Computed values

At the DFT (LDA) level, AlNa2H5 (space group P4/mmm, no. 123) shows a me* of 0.41 m₀.